{"formula": "ordered W0.6Mo0.4C", "sg": "Cm, No. 8", "case": "-0.75% (100) biaxial strain", "xc": "DFT-PBEsol", "lattice constant a [Å]": 7.577, "lattice constant b [Å]": 2.878, "lattice constant c [Å]": 9.766, "density [g/cm³]": 13.14, "mean distance to the nearest neighbour [Å]": 2.171, "shortest distance from Mo to its first shell of neighbours [Å]": 2.173}
{"formula": "VLi2Te2", "sg": "P-4m2, No. 115", "xc": "DFT-PBE", "volume [Å³/atom]": 26.7}
{"formula": "SrZrAs2", "sg": "R-3m", "xc": "PET-MAD-S 1.6 (machine-learned potential)", "shear modulus (Hill average) [GPa]": 50.24, "Young's modulus (Hill average) [GPa]": 121.2, "elastic constant C11 [GPa]": 133.5, "elastic constant C12 [GPa]": 28.04, "elastic constant C13 [GPa]": 42.71, "elastic constant C33 [GPa]": 124.4}
{"formula": "h-BN", "sg": "P63/mmc", "case": "+2% biaxial strain in the (0001) plane, other dimensions held", "xc": "rev-vdW-DF2", "electron effective mass [m_e]": 0.52}